Computed values

## hafnon (hafnium silicate), platinum at the hafnium position
DD-RSH-CAM results
remark: a further charge may be stable; the carriers may be the host's own; a charge may not be stable
maximum stable charge state: 2 e

## amorphous phase of In-Ga-Zn-O with 3:2:1 cation stoichiometry, O atom (bonded to 2 In and 1 Ga; 3.98 Å from the defect) at an O vacancy holding one H (charge +1; as H on metal; the missing O was bonded to 1 In, 2 Ga and 1 Zn; nearest metals Ga at 1.9 Å, In at 2.4 Å, Zn at 2.5 Å, Ga at 2.6 Å and Ga at 3.5 Å)
DFT (r2SCAN) results
remark: such values missed their lab check; a learned potential made the glass
nuclear quadrupole coupling constant C_Q of ¹⁷O: 5.91 MHz
electric field gradient asymmetry parameter: 0.48

## a-Al2O3/a-InGaZnO4 stack, O vacancy with added F (charge +1; 6.0 Å into the amorphous InGaZnO4 from the interface; nearest its centre are F at 0.0 Å, Zn at 2.0 Å and In at 2.1 Å) in a stack
PBEsol on HSE06 geometries results
remark: atoms' shifts narrowly missed their lab check; one small model of the interface; includes a wider rearrangement of the stack
defect-induced Ga 2p BE shift in the initial-state approximation (one atom, 3.6 Å from the defect center): 0.15 eV
defect-induced O 1s BE shift in the initial-state approximation (one atom, 3.7 Å from the defect center): 0.16 eV
defect-induced Ga 2p BE shift in the initial-state approximation (one atom, 3.7 Å from the defect center): 0.08 eV

## reaction Si2H6* → 2 SiH3* on Co/Si-terminated CoSi(100) precovered with 13.7 Si per nm², cell cross-section 1.17 nm^2
RPBE//rev-vdW-DF2 results
remark: not checked against measurements
ΔE of reaction with adsorbates at infinite separation: -1.53 eV

## 4H-silicon carbide, complex of boron at the silicon position and magnesium at the silicon position, kk configuration on Si sites, total magnetic moment 3 μ_B for q = 0 and 2 μ_B for q = -1, metastable configuration for q = -1
hybrid DFT (HSE06) results
remark: the spin is unsure; the carrier changes its orbital on the way; such barriers missed their lab check, and real ones can be far lower
classical hole capture barrier at charge -1 from the configuration coordinate diagram: 0.18 eV
Marcus barrier for hole capture in charge state -1: 0.13 eV

## (100)-oriented Si slab with a 2×1 reconstruction and every dimer atom singly terminated by H, one impact of a neutral 25 eV H atom, 0° incidence, line of flight 1.92 Å from Si located 1.2 Å under the top and 0.14 Å from Si located 2.5 Å under the top, surface temperature 0 K, at the frame of greatest force on the projectile
r2SCAN molecular dynamics results
remark: the pseudopotentials make the closest collision's repulsion too low; one trajectory, not a mean
distance from the impinging particle to its closest silicon neighbor: 0.69 Å
projectile depth below the topmost host atom (negative if above): 1.79 Å
kinetic energy (KE) of the impinging particle: 1.74 eV

## P diffusion in bulk hcp Ru
RPBE results
remark: the same calculation in r2SCAN missed its lab check
E_m(P_Ru–V_Ru): 1.18 eV
migration barrier of the P interstitial or interstitialcy: 0.95 eV

## wurtzite Al0.75Sc0.25N with Zn on 4.17% of the cation sites and Hf on 4.17% of the cation sites, stress-free, one quasi-random Al32Sc12Hf2Zn2N48 cell, uniform polarization reversal through the layered hexagonal structure
DFT (LDA) results
remark: the same calculation in r2SCAN+rVV10 missed its lab check; real films switch at far lower fields
ideal coercive field from the steepest point of the switching energy profile, forward: 9.8 MV/cm
intrinsic switching field from the maximum slope of the energy path, backward: 9.5 MV/cm